r²SCAN+rVV10 gives a gain peak (mostly the Si-H stretch of SiH2 bonded to C and Si) in the infrared difference spectrum (after less before, reacting groups only, field normal to the surface, 20 cm-1 line width) of the step SiH3CH3(g) → SiH2CH3* + H* (at the two atoms of one dimer (bare Si and bare Si)) on clean Si(001)-2×1 (2.4 nm² cell) (remark: not checked against measurements; the product may have lower forms) a per-cell gain in infrared absorption intensity, given as that of one equally tall line of 14 km/mol. r²SCAN+rVV10 gives a gain peak (mostly the antisymmetric deformation of CH3 bonded to Si) in the infrared difference spectrum (after less before, reacting groups only, field normal to the surface, 20 cm-1 line width) of the step SiMe3Cl → SiMe3* + Cl* on HfO2(-111) (monoclinic, clean surface) (in-plane cell area of 1.3 nm²) (remark: not checked against measurements; the product may have lower forms) a per-cell gain in infrared absorption intensity, given as that of one equally tall line of 4.3 km/mol. r²SCAN+rVV10 predicts that a gain peak (mostly the antisymmetric C-H stretch of CH3 bonded to In) in the infrared difference spectrum (after less before, reacting groups only, field normal to the surface, 20 cm-1 line width) of the step InMe3 → InMe2* + Me* on p(2×2)-O on Ru(0001) at a quarter monolayer in hcp hollows (in-plane cell area of 1.0 nm²) (remark: not checked against measurements; the product may have lower forms) has a per-cell gain in infrared absorption intensity, given as that of one equally tall line of 7.6 km/mol. r²SCAN+rVV10 predicts that a gain peak (mostly the O-H stretch of OH bonded to Si) in the infrared difference spectrum (after less before, reacting groups only, field normal to the surface, 20 cm-1 line width) of the step O-SiMe3* + SiCl4 → O-SiCl3* + SiMe3Cl (earlier: SiMe3(NMe2) binds at O-H and loses NMe2 as HNMe2) on hydroxylated α-cristobalite SiO2(101) (single silanols, 4.9 OH/nm²) (in-plane cell area of 1.6 nm²) (remark: not checked against measurements; the product may have lower forms) has a per-cell gain in infrared absorption intensity, given as that of one equally tall line of 42 km/mol.